Simulation summary

optB88-vdW gives a (111) slab of antifluorite dimagnesium stannide (11.7-Å-thick slab) an IP of 3.09 eV. MACE-MPA-0 (machine-learned potential) predicts that Mg2SnSiN4 (space group Pm) has an E_mix (ref. MgSiN2 and MgSnN2, both P3m1) of -26.75 meV per atom. DFT (LDA) predicts that the (11-20) surface of TaSi2C3 (space group P3m1) (7.9 Å film) (remark: doubtful: it includes the strain energy of another functional's geometry) has a surface energy γ of 2.54 J/m2. DFT (LDA) gives a sheet of Ga8TeSe3S4 a mean nearest-neighbour distance of 2.397 angstrom, a thickness between the outermost atoms of 4.918 angstrom, a lattice parameter along the a axis of 7.335 angstrom, an average distance d_avg from Se to the 3 nearest atoms of 2.423 angstrom and an average distance d_avg from Te to the 3 nearest atoms of 2.581 angstrom.